chlorinated α-Al2O3(0001) slab with a terminal Cl density of 5.1 nm⁻² and a bridging OH density of 5.1 nm⁻², surface Al atom (bonded to 3 O and Cl, and to N of the adsorbate; 1.9 Å below the adsorbate-free surface's top heavy atom) beside the adsorbed product of the step O-H* + SiH2(NEt2)2 → O-SiH2(NEt2)* + HNEt2, coverage 0.73 per nm² by PBEsol ΔSCF on r2SCAN+rVV10 geometries (remark: its lab check passed, but had no case like this; the product may have lower forms) → core-level Al 2p3/2 binding-energy shift (relative to the substrate's own line) -0.24 eV